Computed values

| Crystal | Space group | Theory | Volume [Å³/atom] |
|---|---|---|---|
| ZrMoO₅ | Pm, No. 6 | DFT (PBEsol) | 13.5 |
| ordered Hf₀.₅Ti₀.₅Si₂ | F222, No. 22 | PET-OMat-S (machine-learned potential) | 15.3 |